Formula	Space group	Functional	Shear modulus of elasticity [GPa]	Tensile modulus [GPa]	lab value
Ag2AlBS4	I-4	r²SCAN	23	64	-
PdIn6Sn2	Amm2	r2SCAN+rVV10	13	37	-
Fe$_{8}$CoZn$_{3}$O$_{16}$	No. 115	r2SCAN+U	75	197	-
Al$_{2}$Au$_{3}$Cu$_{4}$	No. 2	r²SCAN	33	93	-
Ru2FeSi	Fm-3m	r²SCAN	137	352	-
Ni$_{5}$Mn$_{2}$Ge	No. 123	r²SCAN	71	187	-
TbGa3	P63/mmc	r²SCAN	48	120	-
NiTi$_{2}$Si$_{2}$	No. 71	r²SCAN	111	274	-
Ac2Hg5	Cmcm	r²SCAN	11	30	-
MgZr(BO₃)₂	R-3, #148	r²SCAN	82	209	-
La2Fe2Si2N	C2/m	r²SCAN	50	126	-
Ir$_{3}$Ni$_{2}$Tb	No. 191	r²SCAN	99	260	-
BaAg3Al5	Cmcm	PBEsol	32	85	-
A7 Sb	-	r2SCAN+D4	26	64	shear modulus = 19.6 GPa (291 K), Young's modulus = 77.9 GPa (as-cast)
CuMgV2O7	Cc	r2SCAN+U	32	84	-
BiZrMg	No. 129	r2SCAN+rVV10	38	97	-